First-principles data

TiAs in P63/mmc (+3% uniaxial strain along [11-20]) was studied in r²SCAN, where its bulk resistivity at room temperature equals 40.8 μΩ-cm.